{"compound": "am-InGaZnO₄", "system": "O atom (of a hydroxyl; neighbours Zn at 2.04 Å (which has 4 O), In at 2.10 Å (4 O); H at 0.992 Å; 0.99 Å from the defect) at interstitial H (charge -1; as a hydroxyl; nearest metals Zn at 2.6 Å, Ga at 2.7 Å, In at 2.7 Å, Zn at 2.8 Å and Ga at 2.8 Å)", "method": "LAK on r2SCAN geometries", "remark": "such values missed their lab check; a learned potential made the glass; metals trap two of the electrons, and in HSE06 such forms are almost never as stable as charge +1", "electric quadrupole coupling constant C_Q of the O-17 nucleus [MHz]": 6.45, "quadrupole asymmetry parameter η": 0.64}
{"compound": "amorphous gallium zinc oxide with an atomic Ga:Zn ratio of 2:1", "system": "O atom (bonded to 2 Ga and 1 Zn; 3.40 Å from the defect) at an O vacancy holding one H (charge -1; as H on metal; the missing O was bonded to 2 Ga and 1 Zn; nearest metals Ga at 1.3 Å, Ga at 2.0 Å, Zn at 2.1 Å, Ga at 3.1 Å and Ga at 3.3 Å)", "method": "HSE06 on r2SCAN geometries", "remark": "such values missed their lab check; a learned potential made the glass; metals trap two of the electrons, and in HSE06 such forms are almost never as stable as charge +1", "electric quadrupole coupling constant C_Q of the O-17 nucleus [MHz]": 5.35}